ωB97M-V/SMD//B3LYP-D4 gives the intermediate in the aqueous cleavage of the Ge-F bond of Ge(OH)3-F by HF (3 further explicit waters, etchant at 1 mol/L, associative path; at this point: adduct) a Ge-F Wiberg bond order (bond to the leaving group) of 0.47, an intrinsic atomic orbital charge on the central Ge of 1.81 e and an intrinsic atomic orbital charge on the leaving F of -0.61 e.